r2SCAN gives Ta$_{2}$O$_{4}$ICl (space group Amm2) a D$_{calc}$ of 6.77 g/cm3, a formation energy with respect to competing phases of 10 meV atom⁻¹ and a cohesive energy E$_{c}$ of 6.22 eV/atom.

Measurements on MgWO4 (P2/c) find a density of 6.89 g/cm³. r²SCAN+rVV10 gives MgWO$_{4}$ (space group P2$_{1}$2$_{1}$2) a D$_{calc}$ of 6.95 g/cm3 and a cohesive energy E$_{c}$ of 6.19 eV/atom.

r²SCAN+rVV10 predicts that Lu$_{2}$C$_{2}$Te (space group C2/m) has a D$_{calc}$ of 9.16 g/cm3, a formation energy with respect to competing phases of 23 meV atom⁻¹, a cohesive energy E$_{c}$ of 6.27 eV/atom and a DOS at E$_{F}$ of 0.32 per eV per atom.

r2SCAN predicts that SrGa$_{7}$ (space group P4/mmm) has a D$_{calc}$ of 5.87 g/cm3, a cohesive energy E$_{c}$ of 3.00 eV/atom and a DOS at E$_{F}$ of 0.237 per eV per atom.